| Crystal | Space group | Method | G [GPa] | Young's modulus (Y) [GPa] |
|---|---|---|---|---|
| triclinic CaAg7Cd4Ge4S16 | P1 | DFT (r2SCAN) | 11 | 32 |